Q: What does r2SCAN give for Fe₁₀Rb₄O₁₇ (space group P1̄) (remark: the magnetic order is undecided)?
A: The largest atomic moment is 3.83 μB, the magnetisation is 0.13 T, the size of the spin polarisation at Fermi level is 17 % and the lead of parallel spins over the best other order is -295 meV per magnetic atom.